Computed values

With ωB97X-D3(BJ), we obtain for gaseous Ru(EtCp)2⁺ (doublet, cation of: bis(ethylcyclopentadienyl)ruthenium) a zero-point energy of 7.763 eV.
Calculations on gaseous SbCl2(SH) (name: dichloro(sulfanyl)antimony) with ωB97X-D3(BJ) yield a zero-point energy of 0.322 eV, a lowest harmonic wavenumber of 104 cm-1 and a highest harmonic wavenumber of 2752 cm-1.
With ωB97X-D3(BJ), we obtain for gaseous SbO(OH)2⁺ (singlet, rearranged, cation of: dihydroxooxoantimony) a zero-point energy of 0.847 eV, a lowest harmonic wavenumber of 151 cm-1 and a highest harmonic wavenumber of 3800 cm-1.
Calculations on gaseous CuCp(CNMe)⁻ (doublet, anion of: (cyclopentadienyl)(methyl isocyanide)copper) with ωB97X-D3(BJ) (remark: the ion is at best metastable) yield a zero-point energy of 3.467 eV.